DFT results

| Crystal | Space group | Functional | Mean atomic volume [A^3/atom] |
|---|---|---|---|
| RhHf3S6 | R-3 | r2SCAN meta-GGA | 19.6 |
| tetragonal CrCo2Rh9 | P4/mmm | r2SCAN meta-GGA | 13.3 |
| monoclinic RbPtPb | C2/m | r2SCAN meta-GGA | 32.2 |
| Rb3CeY2Te6 | C2/m | r2SCAN+rVV10 | 37.8 |